Simulation summary

La2Ag4MgTl (space group P4/mmm) was studied in DFT-r2SCAN, where its mass per unit volume equals 8.190 g cm⁻³, its average nearest-neighbor distance equals 3.115 Å, its unit cell dimension a equals 5.093 Å, its length of lattice vector c equals 7.332 Å and its avg. NN distance at the Tl site (8 neighbors) equals 3.184 Å.
Ge2BiSbS5 (space group Cm) was studied in DFT-PBEsol, where its mass per unit volume equals 5.093 g cm⁻³, its average nearest-neighbor distance equals 2.550 Å, its unit cell dimension a equals 12.24 Å, its lattice constant b equals 5.447 Å, its length of lattice vector c equals 8.617 Å and its angle β between the conventional lattice vectors a and c equals 133.7 degrees.
TlAlO2 (space group Fd-3m) was studied in DFT-PBEsol, where its mass per unit volume equals 6.821 g cm⁻³, its average nearest-neighbor distance equals 2.129 Å, its unit cell dimension a equals 8.005 Å and its avg. NN distance at the Tl site (20 neighbors) equals 3.378 Å.
BiSbSe2Br2 (space group P21/m) was studied in PBE+D3(BJ), where its mass per unit volume equals 6.243 g cm⁻³, its average nearest-neighbor distance equals 2.812 Å, its unit cell dimension a equals 8.214 Å, its lattice constant b equals 4.051 Å, its length of lattice vector c equals 10.37 Å and its angle β between the conventional lattice vectors a and c equals 90.30 degrees.
Experimentally, SnSe2 (trigonal, P-3m1) has a density of 6.01 g/cm³. SnSe2 (space group P42/mnm) was studied in DFT-PBEsol, where its mass per unit volume equals 5.585 g cm⁻³, its average nearest-neighbor distance equals 2.668 Å, its unit cell dimension a equals 6.416 Å, its length of lattice vector c equals 3.996 Å and its avg. NN distance at the Se site (3 neighbors) equals 2.702 Å.
ScAlN2 (space group R3m) was studied in DFT (LDA), where its mass per unit volume equals 3.434 g cm⁻³, its average nearest-neighbor distance equals 1.935 Å, its unit cell dimension a equals 3.225 Å, its length of lattice vector c equals 16.09 Å and its avg. NN distance at the Sc site (4 neighbors) equals 2.043 Å.
In2MnZrTe4 (space group I-42m) was studied in DFT-PBEsol, where its mass per unit volume equals 6.240 g cm⁻³, its average nearest-neighbor distance equals 2.878 Å, its unit cell dimension a equals 8.318 Å, its length of lattice vector c equals 6.816 Å and its avg. NN distance at the Zr site (4 neighbors) equals 2.761 Å.
Within DFT-PBE, Co3Cu3Sn2 (space group R3m) is found to have a mass per unit volume of 9.127 g cm⁻³, an average nearest-neighbor distance of 2.585 Å, a unit cell dimension a of 4.247 Å, a length of lattice vector c of 21.13 Å and an average distance from the Co site to the atoms in its nearest-neighbour shell of 2.744 Å.
Within DFT-PBEsol, Mg7PbSe6Te2 (space group Amm2) is found to have a mass per unit volume of 3.928 g cm⁻³, an average nearest-neighbor distance of 2.616 Å, a unit cell dimension a of 4.331 Å, a lattice constant b of 17.45 Å, a length of lattice vector c of 12.37 Å and an avg. NN distance at the Pb site (4 neighbors) of 2.919 Å.
Within DFT-PBE, Ti2CN (space group R-3m) is found to have a mass per unit volume of 5.116 g cm⁻³, an average nearest-neighbor distance of 2.142 Å, a unit cell dimension a of 3.031 Å, a length of lattice vector c of 14.90 Å and an avg. NN distance at the Ti site (6 neighbors) of 2.146 Å.
Within rev-vdW-DF2, PbGeBi2 (space group R3m) is found to have a mass per unit volume of 8.426 g cm⁻³, an average nearest-neighbor distance of 2.917 Å, a unit cell dimension a of 3.938 Å, a length of lattice vector c of 30.71 Å and an average distance from the Bi site to the atoms in its nearest-neighbour shell of 2.795 Å.
Within DFT-PBE, ordered Ga0.75Al0.25Sb (space group P3m1) is found to have a mass per unit volume of 4.987 g cm⁻³, an average nearest-neighbor distance of 2.691 Å, a unit cell dimension a of 4.387 Å, a length of lattice vector c of 14.45 Å and an avg. NN distance at the Sb site (4 neighbors) of 2.694 Å.
HgZnTe2 (space group P3m1) was studied in DFT-PBE, where its mass per unit volume equals 6.533 g cm⁻³, its average nearest-neighbor distance equals 2.742 Å, its unit cell dimension a equals 4.535 Å, its length of lattice vector c equals 22.31 Å and its avg. NN distance at the Hg site (4 neighbors) equals 2.843 Å.
Within DFT-PBEsol, Sr2Mn2ZnPb3 (space group I4mm) is found to have a mass per unit volume of 7.357 g cm⁻³, an average nearest-neighbor distance of 2.902 Å, a unit cell dimension a of 4.403 Å, a length of lattice vector c of 22.64 Å and an average distance from the Pb site to the atoms in its nearest-neighbour shell of 3.255 Å.
Within PBE+D3(BJ), ordered HfS1.2Se0.8 (space group P-3m1) (ordered P-3m1 structure with 20% unlike-atom pairs) is found to have a mass per unit volume of 6.862 g cm⁻³, an average nearest-neighbor distance of 2.584 Å, a unit cell dimension a of 3.650 Å and a length of lattice vector c of 29.38 Å.
Within DFT-PBEsol, Fe2As (space group P4/nmm) (spins alternating (100) planes) is found to have a mass per unit volume of 8.477 g cm⁻³ and an average nearest-neighbor distance of 2.327 Å.